Computed values

K3NaCu2P2 (space group Pm)
functional: HSEsol
computed largest gap near EF: 1.642 eV
computed energy gap between occupied and unoccupied states: 1.642 eV

Au4InMgSc2, (11-20) film, about 12 Å thick ({110} on the underlying cubic axes), with Al for the outermost In
functional: optB88-vdW
density of states within about 0.2 eV of the Fermi energy: 0.540 states/eV per atom

monoclinic In2Ir3Sc2 (space group Cm)
functional: r2SCAN
volume per atom: 18.5 Å^3/atom

Cd3Al2GaAs3Se3 (space group Cm)
functional: PBEsol
hole effective mass (harmonic mean over directions): 0.153 m0
Voigt–Reuss–Hill shear modulus: 26.44 GPa
Hill Young's modulus EH: 69.27 GPa
maximum zone-centre vibrational frequency of the computational cell: 336.6 cm⁻¹
E_mix (ref. CdAlAsSe and CdGaAsSe, both R3m): 1.047 meV per atom
Poisson's ratio (Voigt–Reuss–Hill average): 0.310

hexagonal Al6FeGe2 (10-10) (space group P-62m), 17.5 Å film
functional: v2-sregTM
E_vac − EF: 4.01 eV

cubic AlRhY4 (space group F-43m)
functional: r2SCAN+SOC
density of states within about 0.4 eV of the Fermi energy: 0.775 states/eV per atom

orthorhombic Fe2Mn5Ni3 (space group Cmmm)
functional: r2SCAN
remark: doubtful: this method may have relaxed the cell to another structure than the given one
density of states within about 0.2 eV of the Fermi energy: 0.326 states/eV per atom
spin polarization ratio near the Fermi energy: -10.65 %
Voigt–Reuss–Hill shear modulus: 83.64 GPa
Hill Young's modulus EH: 208.9 GPa
maximum local spin moment: 3.776 μ_B

tetragonal Ir2SnU2 (space group P4/mbm)
functional: PBEsol+SOC
remark: doubtful
density of states within about 0.2 eV of the Fermi energy: 1.999 states/eV per atom
maximum local spin moment: 0.529 μ_B
largest orbital moment magnitude on any atom: 0.770 μ_B